Computed values

GFN1-xTB (tight binding) predicts that InGaAl2P3Sb (space group Cm) has a shear modulus (Hill average) of 28.21 GPa, a Young's modulus (Hill average) of 74.34 GPa, a highest zone-centre vibration of the computed cell of 431.2 cm⁻¹, a Poisson's ratio (Hill average) of 0.318, a Vickers hardness (empirical estimate) of 4.259 GPa and a longitudinal speed of sound in a polycrystal of 5.123 km/s. PET-OMat-S (machine-learned potential) gives Al1 Rh4 Ti1 Zn2 (space group No. 123) a shear modulus (Hill average) of 88.11 GPa, a Young's modulus (Hill average) of 228.2 GPa, an elastic constant C11 of 306.7 GPa, an elastic constant C12 of 111.6 GPa, an elastic constant C13 of 136.9 GPa and an elastic constant C33 of 286.9 GPa.